Simulation summary

compound; symmetry; case; functional; remark; result
fluorite-type CoSi2; Fm-3m; neutral Co-on-Si antisite, 24-atom cell; revPBE; -; electronic DOS in a window of about ±0.4 eV centered on the Fermi energy 0.404 states/eV per atom
SnGe2Si3N8; Pm; Vac_Si⁰ (site 3 of 3), 28-atom supercell; PBEsol; doubtful: the moment doesn't fit the electron count, so bands are partly filled on this k-mesh; "net spin magnetic moment per cell 2.717 Bohr magnetons; maximum site-projected spin moment 0.498 Bohr magnetons"
GeSi5N8; Pm; N_i⁰, 28-atom supercell; PBE0@PBE; doubtful; computed largest gap near EF 2.926 eV
YScAlN3(11-20); P3m1; 8.0 Å thick film; PBE; -; CBM depth below vacuum 2.4 eV
In5NP3As(010); Imm2; 4.1 Å thick film; LDA; doubtful: it includes the strain energy of another functional's geometry; surface energy γ 0.6 J/m^2
In2NAs(11-20); R3m; 5.8 Å thick film; r2SCAN; -; E_vac − E_VBM 5.0 eV
BaAl2Te4(100); I422; 4.2 Å thick film; PBE+D4; -; E_vac − E_VBM 5.2 eV
B4N2AsP(11-20); R3m; 7.4 Å thick film; SevenNet-0 (machine-learned potential); -; surface energy γ -0.2 J/m^2
PbCd4S5(010); C2/m; 5.8 Å thick film; MACE-MPA-0 (machine-learned potential); -; surface energy γ 0.5 J/m^2
epsilon-Fe; -; -; LDA; doubtful; electronic DOS in a window of about ±0.4 eV centered on the Fermi energy 1.335 states/eV per atom
A15 V3Ir; -; neutral vanadium on the iridium site, 32-atom supercell; r2SCAN; -; "average outward movement of the atoms coordinating the defect site -0.016 Å; greatest distance moved by any host atom 0.023 Å"
K3P(0001); P6_3/mmc; 14.6 Å thick film; PBEsol; -; CBM depth below vacuum 1.6 eV
AsP3; R-3m; -; rev-vdW-DF2; -; cell volume per atom 18 Å³ per atom
In7Te10; R32; Sb_Te (site 2 of 5), sublattice concentration 1/20; r2SCAN; doubtful; substitution energy 1.3 eV
AgCuAl2; P-6m2; -; PBEsol; -; lowest zone-center optical phonon frequency (negative if imaginary) 73.08 1/cm
4H-ZnS; P6_3mc; Al_Zn (site 2 of 2), +1.6% biaxial strain in the (0001) plane, 1/16 doping; LDA; doubtful: it includes the strain energy of another functional's geometry; substitution energy 0.9 eV